When an O atom (bonded to H and C, and to Zn of the surface; donating an H bond to O) of intact adsorbed EtOH on pristine (10-10)-oriented slab of wurtzite-phase ZnO (surface concentration Γ = 0.75 nm⁻²) is calculated with r²SCAN+rVV10, the bond length O-H is 1.02 Å, the bond length O-C is 1.44 Å, the bond length O-Zn (to the surface) is 2.02 Å, the hydrogen-bond length from H to its acceptor (donated to O) is 1.54 Å and the height above the adsorbate-free surface's top heavy atom is 1.6 Å.